Formula & Symmetry & Case & Theory & Remark & Result \\
\hline
Sc3RbK2Se6 & No. 8 & - & DFT-PBEsol & - & Voigt–Reuss–Hill shear modulus 25.51 GPa; VRH Young's modulus 63.90 GPa; Hill-averaged Poisson ratio 0.253; longitudinal sound velocity vl (polycrystalline) 4.319 km s⁻¹; speed of sound (shear waves, polycrystal) 2.485 km s⁻¹ \\
Ba2YAg5S6 & C2/m & - & DD-r²SCANH & - & theoretical bandgap 2.4 eV \\
SnNi4Y & No. 65 & - & DFT-r2SCAN & - & lowest zone-center optical phonon frequency (negative if imaginary) 92.14 cm^-1 \\
ordered VS0.5Se0.5Te & No. 156 & - & BEEF-vdW & - & magnetization M 0.4 μ_B/atom \\
Ga6As5Sb & No. 115 & - & DFT-HSE06 & doubtful: it includes the strain energy of another functional's geometry & E_f -0.4 eV atom⁻¹ \\
LaPdZn2Al & Imm2 & - & PBEsol+U+SOC & - & average DOS within approximately ±0.2 eV of the Fermi level 0.677 states/eV per atom \\
InAl8 & No. 139 & - & PET-OMat-S (machine-learned potential) & - & volume per atom 18 A^3/atom \\
Ga2Cu2ZrY & No. 187 & - & DFT-r2SCAN & - & ρλ along the c-axis 10.03 10⁻¹⁶ Ω m² \\
CuNiAs & No. 216 & - & DFT-PBEsol & doubtful & EPC constant λ 1.131; mean free path of electrons at 300 K 2.468 nm \\
CTe2 & Pa-3 & at 3 GPa & r²SCAN+D3(BJ) & - & volume per atom 29 A^3/atom \\
MgHgGe2As4 & I-4 & - & BEEF-vdW & - & volume per atom 27 A^3/atom \\
ZnCeLaCa & No. 139 & - & PET-OMat-S (machine-learned potential) & - & volume per atom 32 A^3/atom \\